First-principles data

compound & system & theory & remark & result \\
\hline
low-density amorphous structure of InGaZnO$_{4}$ at 4.75 grams per cubic centimetre & O atom (bonded to 1 In, 2 Ga and 1 Zn; 2.88 Å from the defect) at an O vacancy with one H 4.1 Å away (charge +1; as H on metal; the missing O was bonded to 2 Ga and 1 Zn; the metals nearest to the vacant site are Zn at 2.0 Å, Ga at 2.5 Å, Ga at 3.3 Å, In at 3.6 Å and In at 3.7 Å) & HSE06 on r2SCAN geometries & such values missed their lab check; a learned potential made the glass; includes a lasting rearrangement of the glass & quadrupole coupling C_Q of ¹⁷O 1.23 MHz \\
amorphous In-Ga mixed oxide with a molar In-to-Ga ratio of 1:2 & O atom (bonded to 3 In and 1 Ga; 3.66 Å from the defect) at an O vacancy holding two H (charge 0; as two H on metals; the missing O was bonded to 3 Ga; nearest metals Ga at 1.9 Å, Ga at 2.3 Å, Ga at 2.4 Å, Ga at 2.9 Å and Ga at 3.0 Å) & LAK on r2SCAN geometries & such values missed their lab check; a learned potential made the glass & quadrupole coupling C_Q of ¹⁷O 1.52 MHz \\
amorphous Ga-Zn mixed oxide with a molar Ga-to-Zn ratio of 1:1 & O atom (bonded to 1 Ga and 2 Zn; 3.46 Å from the defect) at interstitial H (charge -1; as H on metal; nearest metals Ga at 1.5 Å, Zn at 2.8 Å, Zn at 2.9 Å, Ga at 3.1 Å and Ga at 3.2 Å) & r2SCAN & such values missed their lab check; a learned potential made the glass; usually not the lowest form at this charge & quadrupole coupling C_Q of ¹⁷O 5.47 MHz; field-gradient asymmetry η 0.34 \\
amorphous In-Ga-Zn-O (In:Ga:Zn = 2:3:1) & O atom (bonded to 2 In, 1 Ga and 1 Zn; to 1 In, 2 Ga and 1 Zn without the defect; 3.51 Å from the defect) at interstitial H (charge +1; as a hydroxyl; nearest metals Ga at 2.5 Å, In at 2.6 Å, Zn at 2.7 Å, In at 2.8 Å and Ga at 2.8 Å) & LAK on r2SCAN geometries & such values missed their lab check; a learned potential made the glass & quadrupole coupling C_Q of ¹⁷O -2.98 MHz \\
amorphous Ga-Zn mixed oxide with a molar Ga-to-Zn ratio of 2:1 & O atom (bonded to 2 Ga and 1 Zn at 1.81 to 2.03 Å), non-defective cell, melt-quench realization 7 & HSE06 on r2SCAN geometries & such values missed their lab check; a learned potential made the glass & quadrupole coupling C_Q of ¹⁷O -4.59 MHz \\